Within r²SCAN+D4, LaS3 (Cmcm) is found to have a shear modulus μ of 29 GPa and a Young's modulus (Y) of 73 GPa.